Crystal  Symmetry  Theory  Near-Fermi-level density of states (DOS, window half-width ≈ 0.4 eV) [states/eV per atom]  Largest local magnetic moment (spin contribution) [Bohr magnetons]
Mg2MnGa3  R-3m  r²SCAN+rVV10  0.302  3.162